## trigonal SnSi3C4 [P3m1], Ga_{Sn} center, ε_biaxial = +1.5%, strain plane (0001) in the ordered-cell basis, doping level 1/4
DFT-PBE results
length of lattice vector a: 3.265 Å
c-axis lattice parameter: 10.56 Å
change in average atomic volume: -0.282 %

## orthorhombic gallium aluminum arsenide GaAlAs2 [Pmn2_1]
DFT-PBE results
length of lattice vector a: 4.060 Å
b: 7.019 Å
c-axis lattice parameter: 6.674 Å
mass density: 4.305 g/cm3
mean distance to the closest neighbouring atom: 2.484 Å
shortest nearest-neighbor distance: 2.480 Å